First-principles data

r²SCAN run on Y5Pd2As (I4/mcm) finished: interband part of Im ε(ω) at a photon energy of 3 eV = 8.1, interband part of Im ε(ω) at a photon energy of 5 eV = 7.3
r²SCAN run on Ga₂IrY (Cmcm) finished: average net Bader charge per Y atom = 1.73 e, average net Bader charge per Ir atom = -1.71 e, average net Bader charge per Ga atom = -0.01 e
r²SCAN run on IrZr₃S (Cmcm) finished: perceptual lightness L* = 79, color coordinate a* = -1, CIE b* = 9, chroma C* = 10
r²SCAN run on ZnMgCaF₆ (P-31c) finished: B_0 = 83 GPa
r²SCAN run on Pd₂Mg₃Ca (P6/mmm) finished: minimum magnesium–palladium bond distance d_min = 2.70 angstrom, minimum calcium–palladium bond distance d_min = 3.38 angstrom
r²SCAN run on Pd₆Bi₄O₁₉ (I23) finished: minimum palladium–oxygen bond distance d_min = 1.95 angstrom, minimum bismuth–oxygen bond distance d_min = 2.44 angstrom
r²SCAN run on Sn₂Zn₂Sr (I4/mmm) finished: Zn quadrupolar coupling constant C_Q (absolute value) = 14.2 MHz, maximum zinc nuclear quadrupole resonance (NQR) frequency = 4.25 MHz, EFG V_zz (Sn) = -18.0 ×10²¹ V/m², η_Q(Sn) = 0.00
r²SCAN run on RuNiScY (F-43m), 99Ru Mössbauer parameters finished: Ru isomer shift δ (vs. Ru metal) = 0.04 mm/s, nuclear quadrupole coupling constant of ruthenium = 0.00 mm/s
r²SCAN run on ZnPt₅Mg₂B₂ (P4/mbm) finished: EFG V_zz (Mg) = 0.69 ×10²¹ V/m², η_Q(Mg) = 0.23, Mg quadrupolar coupling constant C_Q (absolute value) = 3.32 MHz, maximum magnesium nuclear quadrupole resonance (NQR) frequency = 0.984 MHz, EFG V_zz (Zn) = 0.03 ×10²¹ V/m², EFG V_zz (B) = -0.59 ×10²¹ V/m²
r²SCAN run on AuPdCa₂ (Fm-3m), 197Au Mössbauer parameters finished: Mössbauer quadrupole splitting of gold = 0.00 mm/s
r²SCAN run on GaCu₂SeS₂ (Cc) finished: product of resistivity and electron mean free path along the least favourable axis = 31.2 ×10⁻¹⁶ Ω m²
r²SCAN run on Ta₂Sr₃Li₆O₁₁ (Pmma) finished: elastic stiffness C44 = 45.7 GPa, elastic stiffness C55 = 61.6 GPa, elastic stiffness C66 = 55.2 GPa
r²SCAN run on PdTl₂LiF₆ (I4/mmm) finished: energy above the ground-state hull = 47 meV atom⁻¹, cohesive energy of the solid = 3.54 eV atom⁻¹, volumetric mass density = 7.33 g/cm^3, ΔE_f with SOC = -1.995 eV atom⁻¹
r2SCAN+rVV10 run on In₂PbTe₂Se₂ (Cccm) finished: EFG V_zz (Te) = -20.6 ×10²¹ V/m², η_Q(Te) = 0.75, EFG V_zz (Se) = -16.0 ×10²¹ V/m², η_Q(Se) = 0.84
r2SCAN+rVV10 shifted to the HSE06 gap run on BiBa₆Sb₂As (P2₁/c) finished: 589 nm refractive index for polarization 61° off the c-axis = 3.77, RI at 589 nm (vibration direction 25° from a) = 3.76, refractive index n_b at 589 nm = 3.88
r²SCAN run on AlZn₂Ti₅ (I4/mmm) finished: calculated VBM–CBM gap = 0.0 eV
r²SCAN run on Pt₃Ni₈Nb (P3m1) finished: Ni–Ni nearest-neighbor distance = 2.31 angstrom, minimum nickel–platinum bond distance d_min = 2.68 angstrom, minimum niobium–nickel bond distance d_min = 2.73 angstrom
r²SCAN run on PuMg₂Ca₂N₄ (C2/m) finished: separation of the two highest valence bands in the VBM spin channel = 0.01 eV
r2SCAN+rVV10 run on KTl3Cl4 (Cmmm) finished: V/N = 32 Å3/atom
r²SCAN run on Fe₄LaSi₄ (I4/m) finished: product of resistivity and electron mean free path along the least favourable axis = 33.9 ×10⁻¹⁶ Ω m²
HSE run on Ba₂GeTe₂F₂ (P-4m2) finished: calculated VBM–CBM gap = 1.0 eV
r²SCAN run on CmBS₃ (Pna2₁) finished: energy above the ground-state hull = 0.0 meV atom⁻¹, cohesive energy of the solid = 5.15 eV atom⁻¹, volumetric mass density = 5.89 g/cm^3, total magnetization = 0.00 μB per formula unit, ΔE_f with SOC = -1.368 eV atom⁻¹
HSE run on Sn₃AgK₂S₈ (R3m) finished: calculated VBM–CBM gap = 0.0 eV
r²SCAN run on Pd₄NiV (C2/m) finished: minimum nickel–palladium bond distance d_min = 2.66 angstrom, minimum vanadium–palladium bond distance d_min = 2.67 angstrom
r²SCAN run on Al₃Pd₂RhHf₃ (P-62m) finished: absorption cross section per unit volume of a small sphere in water from 400 to 700 nm = 17 μm²/μm³, absorption cross section per unit volume of a small sphere in water from 700 to 1350 nm = 6.0 μm²/μm³
r²SCAN run on ZrTi4Ru (C2/m) finished: real part of the dielectric constant at a wavelength of 633 nm = 3.9, imaginary part of the dielectric function at 633 nm = 28
r²SCAN run on Pt₄BaAs₆ (C2/c) finished: elastic stiffness C11 = 202 GPa, elastic stiffness C12 = 105 GPa, elastic stiffness C13 = 58.4 GPa, elastic stiffness C22 = 216 GPa, elastic stiffness C23 = 65.3 GPa, elastic stiffness C33 = 244 GPa
r²SCAN run on Zr₂HfSc (R3m) finished: E_f = 0.0 eV atom⁻¹
r2SCAN+U run on Ra2CrNpO6 (Fm-3m) finished: EFG V_zz (O) = 4.21 ×10²¹ V/m², η_Q(O) = 0.23, O quadrupolar coupling constant C_Q (absolute value) = 2.60 MHz, maximum oxygen nuclear quadrupole resonance (NQR) frequency = 0.773 MHz
r²SCAN run on Al₅Pt₃La₂ (Cmc2₁) finished: E_f = -1.0 eV atom⁻¹
r²SCAN run on AgRu₂La₅ (I4/mcm) finished: interband part of Im ε(ω) at a photon energy of 3 eV = 14, interband part of Im ε(ω) at a photon energy of 5 eV = 5.2
HSE run on SnGaON (Pca2₁) finished: calculated E_g (direct) = 2.70 eV, calculated band gap with SOC = 2.69 eV, calculated spin-orbit-corrected direct band-gap energy = 2.69 eV